First-principles data

Within r²SCAN, Nb₂W [P3̄m1] is found to have an electronic density of states near the Fermi level (within about 0.4 eV) of 0.919 states/eV per atom and a maximum zone-centre vibrational frequency of the computational cell of 253.0 cm⁻¹.
Within DFT-LDA, Sc₂PdAuAg₂ [Amm2] is found to have an electronic density of states near the Fermi level (within about 0.4 eV) of 0.472 states/eV per atom.
Hf₂S [P3̄m1] was studied in r2SCAN+SOC, where its electronic density of states near the Fermi level (within about 0.4 eV) equals 0.274 states/eV per atom.
TaNb₂Pt₃Al₆ [Cmmm] was studied in SOGGA, where its electronic density of states near the Fermi level (within about 0.4 eV) equals 0.444 states/eV per atom and its maximum zone-centre vibrational frequency of the computational cell equals 347.6 cm⁻¹.
Within DFT-LDA, CaMgAg₂ [C2/m] is found to have an electronic density of states near the Fermi level (within about 0.4 eV) of 0.478 states/eV per atom.
Zr₄Ti₄SiGe₃ [I4mm] was studied in vdW-DF-cx, where its electronic density of states near the Fermi level (within about 0.4 eV) equals 0.845 states/eV per atom.
Within r²SCAN, Ti₃V₂WRh₃Ga₃ [Imm2] is found to have an electronic density of states near the Fermi level (within about 0.4 eV) of 0.378 states/eV per atom, a spin polarisation in the vicinity of the Fermi level of -46.84 %, a maximum zone-centre vibrational frequency of the computational cell of 290.2 cm⁻¹, a maximum local spin moment of 2.506 μB and an enthalpy of mixing ΔH_mix from the F4̄3m end members TiVRhGa and TiWRhGa of -6.550 meV per atom.
La₄AsPBr₄ [C2/m] was studied in rVV10, where its electronic density of states near the Fermi level (within about 0.4 eV) equals 0.365 states/eV per atom, its Voigt–Reuss–Hill shear modulus equals 15.06 GPa, its isotropic Young's modulus in the Voigt–Reuss–Hill (VRH) scheme equals 38.83 GPa, its maximum zone-centre vibrational frequency of the computational cell equals 256.3 cm⁻¹, its enthalpy of mixing ΔH_mix from the P3̄m1 end members La₂PBr₂ and La₂AsBr₂ equals 1.157 meV per atom and its VRH Poisson's ratio equals 0.289.
Within r²SCAN, CoNi2Cu [P4/mmm] is found to have an electronic density of states near the Fermi level (within about 0.4 eV) of 0.805 states/eV per atom, a spin polarisation in the vicinity of the Fermi level of -63.71 % and a maximum local spin moment of 2.009 μB.
Within r²SCAN, In4Ga2NPSb4 [Pmm2] is found to have an electronic density of states near the Fermi level (within about 0.4 eV) of 0.131 states/eV per atom and a maximum zone-centre vibrational frequency of the computational cell of 497.6 cm⁻¹.
Within r²SCAN, TaNb2Ru6Pt3 [C2/m] is found to have an electronic density of states near the Fermi level (within about 0.4 eV) of 0.680 states/eV per atom, a maximum zone-centre vibrational frequency of the computational cell of 233.2 cm⁻¹ and an enthalpy of mixing ΔH_mix from the P4/mmm end members NbRu₂Pt and TaRu₂Pt of -0.045 meV per atom.
Zr₃Ti₃MnCo₂Pd₃ [Cmm2] was studied in DFT-LDA, where its electronic density of states near the Fermi level (within about 0.4 eV) equals 0.916 states/eV per atom.
Ta₂GeP [Pc] was studied in OFR2, where its electronic density of states near the Fermi level (within about 0.4 eV) equals 0.575 states/eV per atom.
Within TM, Zr₆Cr₃NiIr₂ [Cmmm] is found to have an electronic density of states near the Fermi level (within about 0.4 eV) of 0.783 states/eV per atom, a spin polarisation in the vicinity of the Fermi level of -42.43 % and a maximum local spin moment of 1.546 μB.
Within r2SCAN-L, Y₆Cu₂AlIn₃ [I4mm] is found to have an electronic density of states near the Fermi level (within about 0.4 eV) of 0.666 states/eV per atom.
YLuRu₄Ge₂Si₂ [Amm2] was studied in AM05, where its electronic density of states near the Fermi level (within about 0.4 eV) equals 0.526 states/eV per atom and its enthalpy of mixing ΔH_mix from the I4mm end members YRu₂GeSi and LuRu₂GeSi equals 0.853 meV per atom.